When the reaction [C5H14NSi]* + Ru(EtCp)2 → EtCp* + [C5H14NSi]Ru(EtCp)* (Ru(EtCp)2 = bis(ethylcyclopentadienyl)ruthenium) at a full inhibitor layer of (dimethylamino)trimethylsilane (bound by SiMe3(NMe2) → SiC5H14N* + ½ H2; 2.0 per nm²), less one molecule per cell, on bare Co(0001) (1.47 nm² cell, gas at 10 Pa) is calculated with transition-state theory on r²SCAN+rVV10 (remark: not checked against measurements; from a constrained structure, not a true saddle; the final products' energy is unknown; with estimated vibrations), the log10 of the net rate per site in s⁻¹, ignoring competing reactions (150 °C) is -34.8, the log10 of the net rate per site in s⁻¹, ignoring competing reactions (250 °C) is -28.2 and the log10 of the net rate per site in s⁻¹, ignoring competing reactions (350 °C) is -23.8.
When the reaction Mo(CO)6 → Mo(CO)5* + CO at a full inhibitor layer of butanoic acid (bound by nPrCOOH + OH* → C4H7O2* + H2O; 4.5 per nm²), less one molecule per cell, on a-Al2O3 with an OH site density of 7.2 sites/nm² (in-plane cell area 1.11 nm², pressure of the gas 10 Pa) is calculated with transition-state theory on HSE06-D3(BJ)//r²SCAN+rVV10 (remark: not checked against measurements; an unconfirmed saddle; one patch of a glass that a learned potential made; the reference layer relaxed to a lower form; the slab has a lower form; with estimated vibrations), the log10 of the net rate per site in s⁻¹, ignoring competing reactions (150 °C) is -16.7, the log10 of the net rate per site in s⁻¹, ignoring competing reactions (250 °C) is -13.7 and the log10 of the net rate per site in s⁻¹, ignoring competing reactions (350 °C) is -11.7.
When the reaction [C4H9S]* + Hf(OiPr)4 → OiPr* + [C4H9S]Hf(OiPr)3 (Hf(OiPr)4 = tetraisopropoxohafnium) at a full inhibitor layer of butanethiol (bound by BuSH → C4H9S* + ½ H2; 5.7 per nm²) on bare Ru(0001) (1.57 nm² cell, gas at 10 Pa) is calculated with transition-state theory on rev-vdW-DF2//r²SCAN+rVV10 (remark: not checked against measurements; a structure isn't fully relaxed; a surface atom is drawn up, over an unknown barrier; an inhibitor lifts off the surface, over an unknown barrier; from a constrained structure, not a true saddle; the final products' energy is unknown; with estimated vibrations), the log10 of the net rate per site in s⁻¹, ignoring competing reactions (150 °C) is -80.7, the log10 of the net rate per site in s⁻¹, ignoring competing reactions (250 °C) is -66.2 and the log10 of the net rate per site in s⁻¹, ignoring competing reactions (350 °C) is -56.3.
We ran transition-state theory on rev-vdW-DF2//r²SCAN+rVV10 on the reaction Hf(NO3)4 → HfN4O12* (with its ring open) at a full inhibitor layer of aniline (bound by aniline → C6H6N* + ½ H2; 2.0 per nm²) on clean (110) facet of W (in-plane cell area 1.48 nm², pressure of the gas 10 Pa) (remark: not checked against measurements; from a constrained structure, not a true saddle; other bonds change too; with estimated vibrations) and found that its log10 of the net rate per site in s⁻¹, ignoring competing reactions (150 °C) is 4.1, its log10 of the net rate per site in s⁻¹, ignoring competing reactions (250 °C) is 4.0 and its log10 of the net rate per site in s⁻¹, ignoring competing reactions (350 °C) is 4.0.
We ran transition-state theory on rev-vdW-DF2//r²SCAN+rVV10 on the reaction MoCl5 → MoCl4* + Cl* at a full inhibitor layer of methanesulfonic acid (bound by MeSO3H → CH3SO3* + ½ H2; 5.9 per nm²) on clean (110) facet of Mo (in-plane cell area 1.54 nm², pressure of the gas 10 Pa) (remark: not checked against measurements; each molecule is taken to wait as the bound ion; the adsorbed precursor is ionized, so this holds only at about one per cell; the inhibitors move aside, over an unknown barrier; the product can fall back, so it assumes a further step that takes 1 s; with estimated vibrations) and found that its log10 of the net rate per site in s⁻¹, ignoring competing reactions (250 °C) is -21.3, its log10 of the net rate per site in s⁻¹, ignoring competing reactions (400 °C) is -19.7 and its log10 of the net rate per site in s⁻¹, ignoring competing reactions (550 °C) is -18.7.
We ran transition-state theory on optB88-vdW//r²SCAN+rVV10 on the reaction O-H* + Ru(tmm)(CO)3 → O-Ru(CO)3(tmm·H)* (Ru(tmm)(CO)3 = tricarbonyl(trimethylenemethane)ruthenium) at a full inhibitor layer of methanesulfonic acid (bound by MeSO3H + OH* → CH3SO3* + H2O; 0.7 per nm²) on amorphous SiO2 with a methylated surface, used as a model of SiOCH, having 2.8 Si-CH3 and 1.4 OH per square nanometer (in-plane cell area 1.45 nm², pressure of the gas 10 Pa) (remark: not checked against measurements; one patch of a glass that a learned potential made; the product can fall back, so it assumes a further step that takes 1 s; the slab may have a lower form; with estimated vibrations) and found that its log10 of the net rate per site in s⁻¹, ignoring competing reactions (150 °C) is -24.1, its log10 of the net rate per site in s⁻¹, ignoring competing reactions (250 °C) is -22.1 and its log10 of the net rate per site in s⁻¹, ignoring competing reactions (350 °C) is -20.8.
When the reaction [C6H5S]* + Ru(tmm)(CO)3 → [C6H5S]Ru(tmm)(CO)2* + CO (Ru(tmm)(CO)3 = tricarbonyl(trimethylenemethane)ruthenium) at a full inhibitor layer of benzenethiol (bound by PhSH → C6H5S* + ½ H2; 5.4 per nm²), less one molecule per cell, on clean (111) facet of Cu (in-plane cell area 1.48 nm², pressure of the gas 10 Pa) is calculated with transition-state theory on optB88-vdW//r²SCAN+rVV10 (remark: not checked against measurements; a lower path may exist; from a constrained structure, not a true saddle; the final products' energy is unknown; with estimated vibrations), the log10 of the net rate per site in s⁻¹, ignoring competing reactions (150 °C) is -51.1, the log10 of the net rate per site in s⁻¹, ignoring competing reactions (250 °C) is -41.4 and the log10 of the net rate per site in s⁻¹, ignoring competing reactions (350 °C) is -34.9.
When the reaction O-H* + Mo(MeCp)(CO)2(NO) → O-Mo(CO)2(NO)* + MeCpH (Mo(MeCp)(CO)2(NO) = dicarbonyl(methylcyclopentadienyl)(nitrosyl)molybdenum) on β-Si3N4(0001) with 6.0 OH and 6.0 NH per nm² (1.50 nm² cell, gas at 10 Pa) is calculated with transition-state theory on optB88-vdW//r²SCAN+rVV10 (remark: r2SCAN+rVV10 missed its lab check on sticking probabilities; a higher saddle may lie on the way; an unconfirmed saddle; the slab has a lower form), the log10 of the net rate per site in s⁻¹, ignoring competing reactions (150 °C) is -8.7, the log10 of the net rate per site in s⁻¹, ignoring competing reactions (250 °C) is -7.4, the log10 of the net rate per site in s⁻¹, ignoring competing reactions (350 °C) is -6.5 and the log10 of the net rate per site in s⁻¹, ignoring competing reactions (450 °C) is -5.8.